| Formula | Space group | Case | Theory | Remark | Result |
|---|---|---|---|---|---|
| CrPd5P | P4/mmm, #123 | Se_P defect, site fraction 1/4 | DFT (PBEsol) | - | length of lattice vector a 3.895 angstrom; unit cell dimension c 6.776 angstrom; average distance from the dopant site to its 8 nearest neighbors 2.467 angstrom; relative change in volume per atom 1.615 % |
| InAl2NP2 | Imm2 | (100) surface, 5.6 Å film | hybrid DFT (HSE06) | - | theoretical bandgap 1.70 eV |
| Y3PtAuAgIn3 | P3, #143 | H_i^0 defect, 27-atom simulation cell, with respect to the elemental phases | r2SCAN+SOC | doubtful: it includes the strain energy of another functional's geometry | formation energy E_f -0.39 eV |
| Ge9C | R3m | Ga substituting for Ge (site 8 of 9), 1 in 36 | DFT (r2SCAN) | - | substitutional energy 0.15 eV |